Crystal & Space group & System & Theory & Phonon frequency below which 50% of the heat is carried [cm-1] & Phonon frequency below which 90% of the heat is carried [cm-1] \\
\hline
Co-Ru compound CoRu$_{3}$ & No. 187 & at 300 K & r2SCAN & 155 & 215 \\